HSE06-D3//r2SCAN+rVV10 predicts that Hf(OMe)4 adsorbed on β-Si3N4(0001) with 6.0 NH2 and 6.0 NH per nm² (coverage 0.67 per nm², intact) (remark: not checked against measurements; counts from the monomer, though the vapour can be largely dimers) has an adsorption energy (negative if bound) of -1.26 eV.

RPA@PBEsol//r2SCAN+rVV10 predicts that HNMe2 adsorbed on Si(100)-(2×1), with one Cl on each dimer atom (coverage 0.85 per nm², intact) (remark: not checked against measurements) has an adsorption energy (negative if bound) of -0.20 eV.

RPA+rSE@PBEsol//r2SCAN+rVV10 gives SiH2Cl2(ads) on freestanding ML-MoS2 (undissociated, 0.72 molecules/nm²) (remark: not checked against measurements) an adsorption energy (negative if bound) of -0.32 eV.

RPBE-D3//r2SCAN+rVV10 predicts that F2 adsorbate on monoclinic HfO2(001) bearing 7.6 bridging F per nm² from fluorination (undissociated, 0.95 molecules/nm²) (remark: not checked against measurements; one of several forms of this termination; the surface is metastable, as it has a lower form; at best metastable, as a reacted form is lower in r2SCAN+rVV10) has an adsorption energy (negative if bound) of -0.04 eV.

rev-vdW-DF2 gives MoOBr4 adsorbed on Si-terminated tetragonal MoSi2(112) (remark: this method missed its lab check; the surface itself rearranges; some starts fell apart, so it may be short-lived) an adsorption energy (negative if bound) of -3.45 eV and a formation energy (against Mo(s), HBr(g), H2O(g) and H2(g)) of -4.49 eV.

ωB97M-V//r2SCAN+rVV10 predicts that XeF2 adsorbed on dried amorphous SiO2, with strained, exposed Si and 1.4 free OH per nm² (coverage 0.69 per nm², intact) (remark: the same calculation in r2SCAN+rVV10 missed its lab check; one small patch, and a learned potential made the glass; the surface is metastable, as it has a lower form; at best metastable, as a reacted form is lower in r2SCAN+rVV10) has an adsorption energy (negative if bound) of -0.99 eV.

r2SCAN+rVV10 gives SiF4 on Ru(0001) with every fcc hollow filled by H (undissociated, 0.99 molecules/nm²) (remark: not checked against measurements) an adsorption energy (negative if bound) of -0.28 eV.

RPBE-D3//r2SCAN+rVV10 gives SiI4 adsorbed on the fluorinated α-Al2O3(0001) surface with a bridging F density of 15.3 nm⁻² (undissociated, 0.73 molecules/nm²) (remark: not checked against measurements) an adsorption energy (negative if bound) of -0.48 eV.

rev-vdW-DF2 gives Al(C2H5)F2 on the Al-terminated (110) surface of Al3Ta (remark: this method missed its lab check) an adsorption energy (negative if bound) of -2.16 eV and a formation energy (against Al(s), CH4(g), HF(g) and H2(g)) of -3.42 eV.

r2SCAN+rVV10//rev-vdW-DF2 gives SiBr3I adsorbed on Si-terminated C54-TiSi2(111) (remark: the same calculation in rev-vdW-DF2 missed its lab check) an adsorption energy (negative if bound) of -0.51 eV and a formation energy (against HBr(g), SiH4(g), HI(g) and H2(g)) of -3.54 eV.

optB88-vdW//rev-vdW-DF2 predicts that Al(N(CH3)2)3 adsorbed on Al/Ni-terminated NiAl(110) (remark: the same calculation in rev-vdW-DF2 missed its lab check) has an adsorption energy (negative if bound) of -2.69 eV and a formation energy (against Al(s), CH4(g), NH3(g) and H2(g)) of 1.94 eV.

r2SCAN+rVV10 gives NEt3 adsorbed on TiN(111), with a full layer of NH in the places of the next N (undissociated, 1.08 molecules/nm²) (remark: not checked against measurements; an idealized termination) an adsorption energy (negative if bound) of -0.59 eV.

RPBE//rev-vdW-DF2 gives c-CH(CH2CH3)CH2CH2CH2CH2 on CoSi2(110) with mixed Co/Si termination (remark: the same calculation in rev-vdW-DF2 missed its lab check) an adsorption energy (negative if bound) of 0.37 eV and a formation energy (against CH4(g) and H2(g)) of 6.04 eV.

ωB97M-V//r2SCAN+rVV10 predicts that HF adsorbed on GaN(10-10), with one NH2 on each top Ga and one H on each top N (coverage 1.01 per nm², intact) (remark: not checked against measurements; at best metastable, as a reacted form is lower in r2SCAN+rVV10) has an adsorption energy (negative if bound) of -0.52 eV.

RPBE//rev-vdW-DF2 gives the N2/Rh(211) adsorption system (remark: the same calculation in rev-vdW-DF2 missed its lab check) an adsorption energy (negative if bound) of -0.47 eV and a formation energy (against NH3(g) and H2(g)) of 1.14 eV.

rev-vdW-DF2 predicts that benzaldehyde adsorbed on bare Cu(111) (undissociated, 1.14 molecules/nm²) (remark: the same calculation in r2SCAN+rVV10 missed its lab check) has an adsorption energy (negative if bound) of -0.64 eV.

rev-vdW-DF2 predicts that cyclo[C(CH2CH3)CH2CH2CH2CH] adsorbate on the Al-terminated (100) surface of RuAl (remark: this method missed its lab check) has an adsorption energy (negative if bound) of -0.99 eV and a formation energy (against CH4(g) and H2(g)) of 4.89 eV.

HSE06-D3//r2SCAN+rVV10 gives HF/AlN(10-10) with Al–F capping on every top Al and N–H capping on every top N (undissociated, 1.08 molecules/nm²) (remark: not checked against measurements) an adsorption energy (negative if bound) of -0.47 eV.

rev-vdW-DF2//r2SCAN+rVV10 gives ZnMe2 adsorbed on hydroxylated anatase TiO2(001), with 4.7 terminal OH per nm² (coverage 0.78 per nm², intact) (remark: not checked against measurements; the real surface's reconstruction is left out) an adsorption energy (negative if bound) of -0.40 eV.

HSE06-D3//r2SCAN+rVV10 gives N2/β-Ga2O3(010) (clean surface) (undissociated, 0.73 molecules/nm²) (remark: the surface is metastable, as it has a lower form) an adsorption energy (negative if bound) of -0.35 eV.

rev-vdW-DF2//r2SCAN+rVV10 gives BCl3 adsorbed on bare bixbyite Y2O3(111) (coverage 0.52 per nm², intact) (remark: not checked against measurements; at best metastable, as a reacted form is lower in r2SCAN+rVV10) an adsorption energy (negative if bound) of -3.13 eV.

r2SCAN+rVV10 gives SiCl4 on Ge(111) terminated by one Cl atom per surface Ge atom (undissociated, 0.80 molecules/nm²) (remark: not checked against measurements) an adsorption energy (negative if bound) of -0.29 eV.

rev-vdW-DF2 gives the SiH2F2/Mo(111) adsorption system (remark: this method missed its lab check; some starts fell apart, so it may be short-lived) an adsorption energy (negative if bound) of -1.45 eV and a formation energy (against HF(g), SiH4(g) and H2(g)) of -3.93 eV.

ωB97M-V//r2SCAN+rVV10 gives HNMe2 adsorbed on fluorinated wurtzite ZnO(10-10), with 11.9 F per nm² (undissociated, 0.75 molecules/nm²) (remark: not checked against measurements; the surface is metastable, as it has a lower form; a bond of the surface opens) an adsorption energy (negative if bound) of -1.55 eV.

rev-vdW-DF2 predicts that AlI adsorbed on the Al/Rh-terminated RhAl(110) surface (remark: this method missed its lab check) has an adsorption energy (negative if bound) of -3.10 eV and a formation energy (against Al(s), HI(g) and H2(g)) of -2.61 eV.